First-principles data

Ti2Ag3 (space group P4/nmm) / SCAN+rVV10 (remark: doubtful: it includes the strain energy of another functional's geometry) / formation energy from the elements: -0.04 eV per atom
Al4 Ga4 S4 Se1 Te3 (space group P3m1), -4.5% uniaxial strain along [11-20] / rev-vdW-DF2 (remark: doubtful) / reciprocal of the direction-averaged inverse hole effective mass: 0.255 m_e
Al2 Mo1 Rh3 (space group P4/mmm), +1.5% uniaxial strain along [001] / r2SCAN-L (remark: doubtful: the average over energy may be far from the value at the Fermi level itself, and can even change the other way) / electronic DOS in a window of about ±0.2 eV centered on the Fermi energy: 0.420 states/eV per atom
As3 Cd2 P1 Si2 (space group P1), P1 order with 58% unlike pairs / r2SCAN / energy relative to the C2 ordering: 109.6 meV atom⁻¹
C4H7BrINTe2 (space group Cc) / HSE06 / calculated electronic band gap: 2.74 eV
MgGa2Se4 (space group P-42m) / PBEsol / minimum optical phonon frequency ω_min at the Γ point (imaginary modes negative): 73.34 cm-1
Sb2 Sc3 Se1 (space group Immm) / HSE12s+SOC / cell volume per atom: 23.6 A^3/atom
Cl6 In1 Rb1 Zn1 (space group P312) / PBEsol+D3 / isotropic shear modulus μ (Hill approximation): 7.04 GPa / Hill-averaged Young's modulus: 18.84 GPa / C11: 43.75 GPa / C12: 21.88 GPa / C13: 16.45 GPa
F6 Li1 Sb1 (space group Fm3̄m) / PBEsol / ν_VRH: 0.285 / polycrystalline longitudinal sound velocity: 4.035 km/s / S-wave velocity of the polycrystalline material: 2.213 km/s / Debye temperature derived from elastic moduli: 297.1 K
Cu2 In5 P4 S4 Tl1 (space group I4̄2m) / MACE-MPA-0 (machine-learned potential) / C44: 31.94 GPa / ν_VRH: 0.337 / polycrystalline longitudinal sound velocity: 4.341 km/s / S-wave velocity of the polycrystalline material: 2.154 km/s / Debye temperature derived from elastic moduli: 248.0 K
Fe1 Ni4 Pd3 (space group I4/mmm) / PBEsol / electronic DOS in a window of about ±0.2 eV centered on the Fermi energy: 0.994 states/eV per atom / spin polarization near E_F: -61.35 % / largest on-site spin moment: 2.968 μB / magneto-crystalline anisotropy energy per atom (positive values indicate an easy axis): -0.031 meV atom⁻¹ / uniaxial magnetocrystalline anisotropy constant K_u (positive for easy axis): -0.406 MJ/m³ / m_L (most magnetic element): 0.053 μB
scheelite-type BaWO₄ (space group I4₁/a) / r2SCAN / calculated lowest direct band-gap energy E_dir: 5.165 eV